{"formula": "lone Au adatom on 3% biaxially compressed Rh(111)", "xc": "RPBE", "remark": "the same calculation in r2SCAN+rVV10 missed its lab check on metal adatoms", "energy change on adsorbing an isolated atom on the surface (negative if bound) [eV]": -2.377}